Calculated properties

| compound | symmetry | system | functional | formation energy with Fermi level at valence band top (charge +2) [eV] | formation energy with Fermi level at valence band top (charge +1) [eV] | formation energy with Fermi level at valence band top (charge 0) [eV] |
|---|---|---|---|---|---|---|
| Sb2AsS2 | C2/m | S vacancy, site 4i at 0.4 0 0.07, in the growth that favours it most | r2SCAN+rVV10 with HSE06 band edges | 1.01 | 0.95 | 0.88 |